{"compound": "LiAg₃", "space_group": "Fm-3m, no. 225", "method": "PET-OMAD-S (machine-learned potential)", "remark": "doubtful: the cell and its end members may not have kept one structure", "enthalpy of mixing ΔH_mix with respect to pure Im-3m lithium and Im-3m silver [meV/atom]": -131.0}
{"compound": "β-LiAg", "space_group": "Pm-3m, no. 221", "method": "DFT (PBE)", "remark": "doubtful: the cell and its end members may not have kept one structure", "enthalpy of mixing ΔH_mix with respect to pure Im-3m lithium and Im-3m silver [meV/atom]": -237.4}